{"formula": "rubidium magnesium hydride", "sg": "No. 166", "xc": "r2SCAN+SOC", "volume [Å³/atom]": 15.1}
{"formula": "cadmium germanium nitride", "sg": "No. 122", "xc": "DFT-PBEsol", "formation energy [eV/atom]": -0.07}